First-principles data

| formula | symmetry | system | functional | remark | result |
|---|---|---|---|---|---|
| TlCuTiTe3 | P21/m | (010) surface, 7.8 Å film | DFT-r2SCAN | - | mean distance to the nearest neighbour 2.670 Å; distance between the film's outermost nuclei 6.812 Å; shortest distance between two atoms 2.496 Å |
| Pd2InGa | P4/mmm | (110) surface, 4.3 Å film | DFT-r2SCAN | - | mean distance to the nearest neighbour 2.669 Å; distance between the film's outermost nuclei 2.356 Å; shortest distance between two atoms 2.601 Å |
| PtAlO4 | I4_1md | - | DFT-PBEsol | doubtful: the average over energy may be far from the value at the Fermi level itself, and can even change the other way | density of states within about 0.4 eV of the Fermi level 0.445 states/eV per atom |
| BaCa2MgSi2O8 | P-3 | silver substitutional on calcium (Ag_Ca), substitution level 1/6 | DFT-r2SCAN | - | calculated widest gap near the Fermi level 4.803 eV; calculated gap between filled and empty levels 0.143 eV |
| Rb2K2OBr2 | I4/mmm | - | DFT-HSE06 | - | volume 33.9 Å³ per atom |
| MgGeSb2 | P3m1 | - | DFT-r2SCAN | - | lattice constant a 4.460 Å; lattice constant c 7.423 Å; density 4.421 g/cm³; mean distance to the nearest neighbour 2.670 Å; shortest distance between two atoms 2.590 Å |
| RbMgSb | P4/nmm | (1 0 0) slab, thickness t = 7.3 Å | DFT-HSE06 | - | mean distance to the nearest neighbour 3.116 Å; distance between the film's outermost nuclei 5.224 Å; shortest distance between two atoms 2.756 Å |
| ordered InP0.5As0.5 | R3 | - | DFT-HSE06 | - | calculated gap between filled and empty levels 0.088 eV |
| Ni2B | Pnma | (0 1 0) slab, thickness t = 9.6 Å | DFT-HSE06 | doubtful: it includes the strain energy of another functional's geometry | surface energy 2.26 J/m² |
| antiperovskite Ca3SnO | Pm-3m | antimony substitutional on calcium (Sb_Ca), substitution level 1/21 | DFT-HSE06 | - | calculated widest gap near the Fermi level 0.320 eV; calculated gap between filled and empty levels 0.000 eV |
| ordered SnS0.25Se1.75 | - | bismuth substitutional on selenium (Bi_Se) (site 7 of 7) in a sheet, substitution level 1/21 | DFT-r2SCAN | - | lattice constant a 3.797 Å; lattice constant b 13.31 Å; height between the outermost atoms 3.685 Å; mean distance from the doped site to its 3 nearest neighbours 2.999 Å; change in area per atom 0.198 % |
| VTaO4 | P2_1/c | - | MACE-MPA-0 (machine-learned potential) | - | volume 11.5 Å³ per atom |